| formula | case | functional | surface energy [J/m2] |
|---|---|---|---|
| rutile GeO2 | (100) slab, slab thickness = 11.1 Å | DFT-PBE | 0.80 |